Calculated properties

monoclinic ordered Mg₀.₅Zn₀.₅O (space group Cm) was studied in r²SCAN, where its minimum distance from Zn to any other atom equals 1.967 Å.